## α-cristobalite SiO2(101) with 4.9 single silanols per nm², band of the bend of OH bonded to Si (the higher in wavenumber of 2 such; one mode per cell) at the reacting site before the step O-Ru(C5H5)* + H2O → O-Ru(OH)* + CpH (earlier: RuCp2 binds at O-H and loses Cp as CpH), 1.6 nm² cell
rev-vdW-DF2 results
remark: such values missed their lab check in r2SCAN+rVV10
ν̃_harm: 1037 cm^-1